Q: What does HSE06 on r2SCAN geometries give for an O atom (bonded to 3 In and 1 Zn at 1.96 to 2.23 Å) in amorphous oxide of In and Zn in the atomic ratio 1:1 (defect-free, quenched sample 5) (remark: such values missed their lab check; a learned potential made the glass)?
A: The ¹⁷O quadrupolar coupling constant C_Q is -1.76 MHz.

Q: What does LAK on r2SCAN geometries give for an O atom (bonded to 4 In; 3.02 Å from the defect) at an O vacancy (charge +2; the missing O was bonded to 3 In and 1 Zn; nearest metals In at 2.3 Å, In at 2.3 Å, In at 2.6 Å, Zn at 2.7 Å and In at 3.3 Å) in amorphous oxide of In and Zn in the atomic ratio 2:1 (remark: such values missed their lab check; a learned potential made the glass; includes a lasting rearrangement of the glass)?
A: The ¹⁷O quadrupolar coupling constant C_Q is 3.41 MHz.

Q: What does BEEF-vdW on rev-vdW-DF2 geometries give for an ordered monolayer of the alkyne C10H18 (R-C≡CH → RCC* + ½ H2, R = octyl) on bare Al(111) (remark: this kind of calculation missed its lab check)?
A: The surface coverage that minimizes the energy per molecule (out of 3.63, 4.15 and 4.84) is 3.63 molecules/nm².

Q: What does DD-r2SCAN give for Ir on Al's site in wurtzite AlN (P63mc) (net spin 1 μB at charge +1 and 2 μB at charge 0) (remark: such values missed their lab check)?
A: The emission linewidth at 0 K for electron capture by the +1 charge state is 0.53 eV and the photoluminescence linewidth at 0 K for recombination of a valence-band hole with the defect in charge state 0 is 0.51 eV.